formula, space group, system, experiment, method, remark, result
tetragonal MoNbTaW, "P4mm, no. 99", "(110) surface, 6.8 Å film", -, vdW-DF-C09, -, density of states N(E) averaged over approximately EF ± 0.2 eV 1.073 states/eV per atom
NaCl-type InTe, -, "Pb substituting for In, 1 in 16", -, GGA-PBEsol, -, energy of substitution 0.0 eV
hexagonal C3PZr4, "P63/mmc, no. 194", "Ta substituting for Zr (6-fold site), 1 in 24", -, r²SCAN, -, "unit-cell parameter a 3.396 Å; c-axis lattice parameter 22.92 Å; ⟨dNN⟩ (dopant site, 6-fold coordination) 2.325 Å; per-atom volume change ΔV/V0 -0.781 %"
beta-NOTa, "P21/c, no. 14", "Al substituting for Ta, 1 in 8", "undoped NOTa (P21/c): band gap = 2.4 eV (powder, metal-loaded photocatalyst)", HSE, -, theoretical maximum bandgap in the neighbourhood of the Fermi energy 2.624 eV; theoretical energy of the lowest unoccupied state relative to the highest occupied state 2.624 eV
orthorhombic Br2KNa3O, "Immm, no. 71", -, -, GGA-PBEsol, -, effective mass of electrons 0.33 m_0
tetragonal AlCNb, "P4/nmm, no. 129", "(110) surface, 4.4 Å film", -, HSE, -, WF 3.6 eV
tetragonal CuTi2W, "P4/mmm, no. 123", "(110) surface, 6.7 Å film", -, vdW-DF2, doubtful: it includes the strain energy of another functional's geometry, surface energy γ 2.0 J/m2
trigonal MnO6SrTe, "P312, no. 149", -, -, GGA-PBEsol, -, net magnetic moment μ 0.3 Bohr magnetons per atom
tetragonal AgIn5Te8, "P-42m, no. 111", "I substituting for Te (next to 1 Ag and 2 In), 1 in 16", -, AM05, doubtful: it includes the strain energy of another functional's geometry, energy of substitution 0.2 eV
Ca3PBrCl2, P4/mmm, -, -, GGA-PBEsol, -, ΔHf -2.0 eV/atom
tetragonal Cu4MnTe4, "I-42m, no. 121", "(001) surface, 17.7 Å film", -, BEEF-vdW, doubtful: it includes the strain energy of another functional's geometry, surface energy γ 0.4 J/m2
orthorhombic Mg5SSe4, "Immm, no. 71", "(010) surface, 8.1 Å film", -, HSE, -, theoretical band-gap energy 2.7 eV
hexagonal AuSiY, "P63mc, no. 186", "(11-20) surface, 4.3 Å film", -, HISS+SOC, doubtful: it includes the strain energy of another functional's geometry, surface energy γ 1.5 J/m2
orthorhombic BaO3Sr2, "Immm, no. 71", "(100) surface, 5.5 Å film", -, GGA-PBEsol, -, surface energy γ 1.2 J/m2
trigonal Cd9SSe3Te5, "P31m, no. 157", middle pair, -, r²SCAN, -, defect–defect interaction energy (negative if attractive) -0.068 eV
PtGeSb, P21/c, "(001) surface, 5.8 Å film", -, HSE, -, theoretical band-gap energy 0.0 eV
hexagonal Fe6GaGe, "P-6m2, no. 187", "neutral Fe vacancy (site 2 of 2), 24-atom cell", -, r²SCAN, -, density of states N(E) averaged over approximately EF ± 0.4 eV 0.577 states/eV per atom; spin polarisation in the vicinity of the Fermi level -34.91 %; cell spin magnetic moment 41.39 Bohr magnetons; largest atomic spin magnetic moment 2.585 Bohr magnetons
monoclinic Mo2ReS5Te, "Cm, no. 8", "sheet, 1 layer", -, HSE06+D3(BJ), -, density of states N(E) averaged over approximately EF ± 0.2 eV 0.246 states/eV per atom
hexagonal CGaNbTi, "P63mc, no. 186", "neutral antisite Ti on the Nb sublattice, 32-atom cell, from the pure elements", -, r²SCAN, -, defect formation energy -0.4 eV
In4Se3S, -, sheet, -, vdW-DF-C09, -, ΔHf -0.5 eV/atom
tetragonal CuGe2MnY, "I-4m2, no. 119", "neutral Cu vacancy, 25-atom cell", -, r²SCAN, -, density of states N(E) averaged over approximately EF ± 0.4 eV 0.403 states/eV per atom; spin polarisation in the vicinity of the Fermi level -32.49 %; cell spin magnetic moment 19.09 Bohr magnetons; largest atomic spin magnetic moment 3.732 Bohr magnetons
orthorhombic Co2Mn, "Cmcm, no. 63", "(010) surface, 19.0 Å film", -, MEAM (force field), -, surface energy γ 1.7 J/m2
trigonal Au3Ga6Sr2, "P31m, no. 157", "neutral Ga vacancy (3-fold site), 33-atom cell, from the pure elements", -, r²SCAN+SOC, doubtful: it includes the strain energy of another functional's geometry, defect formation energy 1.2 eV
antiperovskite CCo3Mg, "Pm-3m, no. 221", "Li substituting for Mg, 1 in 8", -, r²SCAN, -, density of states N(E) averaged over approximately EF ± 0.4 eV 0.576 states/eV per atom; spin polarisation in the vicinity of the Fermi level -7.93 %; largest atomic spin magnetic moment 0.986 Bohr magnetons